## ZrO2 with the monoclinic P21/c structure and 6.25% cationic substitution by Si, +3% biaxial strain relative to the polar phase's (001) plane, lowest-energy orientation for this phase, one Zr30Si2O64 SQS cell
LDA results
remark: not checked against measurements
mean static relative permittivity at constant strain: 18.9
clamped out-of-plane static permittivity, with the long and twofold axes both in the film plane: 20.5
⟨ε∞⟩: 5.15
lowest principal clamped static permittivity ε^S: 16.6
middle eigenvalue of the static dielectric tensor at fixed strain: 19.6
largest eigenvalue of the static dielectric tensor at fixed strain: 20.5

## polar orthorhombic (Pca21) HfO2 with Yb on 6.25% of the cation sites and compensating vacancies on 1.56% of the O sites, stress-free, one quasi-random Hf30Yb2O63 cell
LDA results
mean static relative permittivity at constant strain: 21.0
ε11^S (static, a = long axis): 18.7
static relative permittivity εr along the b axis at constant strain: 22.7
ε33^S (static, polar axis c): 21.4

## HfO2 (polar orthorhombic, Pca2_1) co-doped with Y on 12.5% and Ce on 6.25% of cation sites, with charge-compensating vacancies on 3.12% of the O sublattice, unstressed, disorder represented by a single Hf26Y4Ce2O62 quasirandom cell
r²SCAN results
remark: the polar phase is strongly distorted
mean static relative permittivity at constant strain: 26.9
ε11^S (static, a = long axis): 21.6
static relative permittivity εr along the b axis at constant strain: 27.2
ε33^S (static, polar axis c): 31.9

## rutile TiO2, (110) film strained 25% of the way to the lattice of IrO2, space group P42/mnm, the ideal rutile cell's axes a ≤ b, single domain at 0 K and fixed strain
LDA results
remark: the same calculation in r2SCAN+rVV10 missed its lab check; functionals disagree on whether it's polar; undoped rutile TiO2 comes out much too soft
average static dielectric constant: 670
out-of-plane static dielectric constant: 285
εa(0): 291
static dielectric constant along b: 291
static dielectric constant along c: 1430

## perovskite SrTiO3 with 4 Ca for Sr in 8 formula units, one quasi-random cell, (001) film at -2% biaxial strain, space group P42mc, pseudocubic axes a ≤ b, single domain at 0 K and fixed strain
PBEsol results
remark: the same calculation in r2SCAN+rVV10 missed its lab check; the perovskite cell's tilts and polarity may come from its cation order; a very soft mode makes the permittivity uncertain normal to the film; for one orientation of the dopants; the cell is polar, so this may be a frozen ferroelectric's response; omits the quantum motion that keeps real SrTiO3 non-polar
average static dielectric constant: 64.2
out-of-plane static dielectric constant: 34.2
εa(0): 79.1
static dielectric constant along b: 79.1
static dielectric constant along c: 34.2

## tetragonal ZrO2 (P42/nmc) whose cation sites are 6.25% Y and 6.25% Sc and whose O sites are 3.12% vacant for charge compensation, unstressed, disorder represented by a single Zr28Y2Sc2O62 quasirandom cell
LDA results
remark: the same calculation in r2SCAN+rVV10 missed its lab check
mean static relative permittivity at constant strain: 33.3
lowest principal clamped static permittivity ε^S: 26.2
middle eigenvalue of the static dielectric tensor at fixed strain: 32.8
largest eigenvalue of the static dielectric tensor at fixed strain: 40.9

## polar orthorhombic (Pca21) ZrO2 with C on 6.25% of the cation sites, stress-free, one quasi-random Zr30C2O64 cell
r2SCAN+rVV10 results
mean static relative permittivity at constant strain: 23.6
ε11^S (static, a = long axis): 20.5
static relative permittivity εr along the b axis at constant strain: 23.9
ε33^S (static, polar axis c): 26.5

## polar orthorhombic ZrO2 (space group Pca2₁), (011) layer biaxially strained by -2%
r²SCAN results
remark: not checked against measurements
mean static relative permittivity at constant strain: 24.6
clamped out-of-plane dielectric constant of the film (static): 26.7
⟨ε∞⟩: 5.05
ε11^S (static, a = long axis): 20.6
static relative permittivity εr along the b axis at constant strain: 26.7
ε33^S (static, polar axis c): 26.6

## gallium-doped Hf0.5Zr0.5O2, monoclinic P21/c polymorph, 12.5% cation-site substitution, 3.12% of O sites vacant as compensation, -2% biaxial strain relative to the polar phase's (111) plane, lowest-energy orientation for this phase, one Hf14Zr14Ga4O62 SQS cell
PBEsol results
remark: not checked against measurements
mean static relative permittivity at constant strain: 20.7
clamped static ε⊥, with the long axis at approx. 55° and the twofold axis at approx. 55° to the film normal and the normal within its acute angle: 20.9
⟨ε∞⟩: 5.00
lowest principal clamped static permittivity ε^S: 16.6
middle eigenvalue of the static dielectric tensor at fixed strain: 20.5
largest eigenvalue of the static dielectric tensor at fixed strain: 25.1

## yttrium-doped Hf0.5Zr0.5O2, monoclinic P21/c polymorph, 6.25% cation-site substitution, 1.56% of O sites vacant as compensation, unstressed, disorder represented by a single Hf15Zr15Y2O63 quasirandom cell
PBEsol results
mean static relative permittivity at constant strain: 19.0
lowest principal clamped static permittivity ε^S: 16.1
middle eigenvalue of the static dielectric tensor at fixed strain: 19.6
largest eigenvalue of the static dielectric tensor at fixed strain: 21.3

## monoclinic (P21/c) Hf0.5Zr0.5O2, clamped to the polar phase's (111) plane at +2% biaxial strain, in its own lowest orientation, one quasi-random Hf16Zr16O64 cell
r²SCAN results
remark: not checked against measurements
mean static relative permittivity at constant strain: 20.1
out-of-plane static dielectric constant (constant strain, long axis ~55° and twofold axis ~55° from the film normal, normal inside the obtuse angle): 20.9
⟨ε∞⟩: 4.85
lowest principal clamped static permittivity ε^S: 16.6
middle eigenvalue of the static dielectric tensor at fixed strain: 21.4
largest eigenvalue of the static dielectric tensor at fixed strain: 22.3

## Si-alloyed polar Pca2₁ Hf0.5Zr0.5O2 with Si on 6.25% of cation sites, (111)-oriented film at -2% biaxial strain, single Hf15Zr15Si2O64 special quasirandom structure
r2SCAN+rVV10 results
remark: not checked against measurements; linear only in small fields
mean static relative permittivity at constant strain: 26.9
clamped out-of-plane dielectric constant of the film (static): 29.1
ε11^S (static, a = long axis): 18.9
static relative permittivity εr along the b axis at constant strain: 27.2
ε33^S (static, polar axis c): 34.4